MACE-MPA-0 (machine-learned potential) predicts that TaCo3 (P63/mmc, no. 194) (at 5 GPa) has an enthalpy relative to the R-3m structure of 7.25 meV/atom. SCAN predicts that gallium(III) antimonide (GaSb) (Pa-3, no. 205) (at 2 GPa) (remark: doubtful: it includes the strain energy of another functional's geometry) has an enthalpy relative to the R-3m structure of -279.2 meV/atom. r2SCAN+rVV10 gives diantimony tritelluride (Sb2Te3) (C2/c, no. 15) (at 2 GPa) (remark: doubtful: it includes the strain energy of another functional's geometry) an enthalpy relative to the R-3m structure of 129.9 meV/atom. AM05+U gives SnZnO2 (Cm) (at 12 GPa) (remark: doubtful: it includes the strain energy of another functional's geometry) an enthalpy relative to the R-3m structure of -189.8 meV/atom.